Computed values

Compound & System & Functional & Remark & Segregation energy from an interstitial site in bulk Ru (negative if bound) (most stable site) [eV] \\
\hline
C impurity at the (21$\bar{3}$1) twin boundary of hcp Ru & one solute atom per 0.93 nm² & PBEsol & the same calculation in r2SCAN missed its lab check & -1.55 \\